Calculated properties

Crystal	Space group	Case	Functional	Result
Nb2CSn MAX phase	-	-	PBE	electronic density of states near the Fermi level (within about 0.2 eV) 0.438 states/eV per atom
Pd2CuAu	P3m1	-	PBEsol	electronic density of states near the Fermi level (within about 0.2 eV) 0.756 states/eV per atom; ⟨vF⟩ 4.208 10⁵ m/s; isotropic shear modulus μ (Hill approximation) 54.52 GPa; E_Hill 149.0 GPa; elastic stiffness c11 270.6 GPa; elastic stiffness c12 158.6 GPa
HfMoSi	P3m1	-	r2SCAN	electronic density of states near the Fermi level (within about 0.2 eV) 0.511 states/eV per atom; ⟨vF⟩ 4.047 10⁵ m/s; isotropic shear modulus μ (Hill approximation) 42.40 GPa; E_Hill 116.3 GPa; elastic stiffness c11 206.9 GPa; elastic stiffness c12 99.50 GPa
CaPd2As2	I4/mmm	on the lattice of SrPd2As2	PBE	electronic density of states near the Fermi level (within about 0.2 eV) 0.397 states/eV per atom